CH₃CH(CH₃)NCHCH₃ on the Si-terminated (111) surface of CoSi₂ / detailed balance with unit sticking on rev-vdW-DF2 (remark: this method missed its lab check on binding energies) / log10(kd/s⁻¹) for desorption at 200 °C: 6.7 / log10(kd/s⁻¹) for desorption at 300 °C: 8.8 / log10(kd/s⁻¹) for desorption at 400 °C: 10.3
TiI₄ on Si/Ti-terminated Ti₅Si₃(0001) / detailed balance with unit sticking on r2SCAN+rVV10//rev-vdW-DF2 (remark: the same calculation in rev-vdW-DF2 missed its lab check on binding energies; run without spin, with rev-vdW-DF2's change with spin added; the program warned about an electronic state; some starts fell apart, so it may be short-lived) / log10(kd/s⁻¹) for desorption at 200 °C: -21.4 / log10(kd/s⁻¹) for desorption at 300 °C: -14.7 / log10(kd/s⁻¹) for desorption at 400 °C: -10.0